Simulation summary

crystal & symmetry & case & lab value & theory & remark & result \\
\hline
zircon-type LuVO4 & I41/amd & -1.2% uniaxial strain along [001] & unstrained LuVO4 (I41/amd): band gap 3.8 eV (single crystal) & HSE06 hybrid DFT & - & computed smallest direct gap 4.522 eV \\
CaLaSi2 & Cmcm, #63 & - & - & DFT-LDA & doubtful: it includes the strain energy of another functional's geometry & formation energy -0.67 eV per atom \\
Cu4SbSn & P4/mmm, #123 & - & - & HSE06 hybrid DFT & - & density of states within about 0.2 eV of the Fermi level 0.238 states/eV per atom \\
gallium nitride & - & +3% shear deformation between [0001] and [1-100] & unstrained GaN (P63mc): band gap 3.4 eV (bulk) & M06-SX & - & computed smallest direct gap 3.508 eV \\
Al3AsP2 & I-4m2, #119 & - & - & GGA-PBEsol & without LO-TO splitting & highest zone-center phonon 436 cm⁻¹ \\
SrAg2Ga & R-3m & - & - & r2SCAN meta-GGA & - & density of states within about 0.2 eV of the Fermi level 0.464 states/eV per atom; mean Fermi velocity 7.027 10⁵ m/s; shear modulus (Hill average) 22.00 GPa; Young's modulus (Hill average) 57.13 GPa; Poisson's ratio (Hill average) 0.298; longitudinal speed of sound in a polycrystal 3.475 km/s \\
Ag8CuNi & Cmmm, #65 & ε_biax = +3% in the (001) plane & - & EAM (force field) & - & energy relative to the unstrained cell 6.972 meV/atom; mean in-plane stress, positive in tension 2.082 GPa \\
HfPd3Se5 & R3, #146 & - & - & MACE-MPA-0 (machine-learned potential) & without LO-TO splitting & highest zone-center phonon 186 cm⁻¹ \\
N6Nb2TiZr3 & P-6m2, #187 & - & - & HSE06 hybrid DFT & - & density of states within about 0.4 eV of the Fermi level 0.303 states/eV per atom \\
strontium gallate & Fd-3m, #227 & - & - & MACE-MPA-0 (machine-learned potential) & - & formation energy -2.17 eV per atom \\
CaRh3GaGe & P-6m2 & - & - & optB88-vdW & - & density of states within about 0.4 eV of the Fermi level 0.475 states/eV per atom \\
AgCdZr4 & P4/mmm, #123 & - & - & r2SCAN meta-GGA & - & formation energy -0.12 eV per atom \\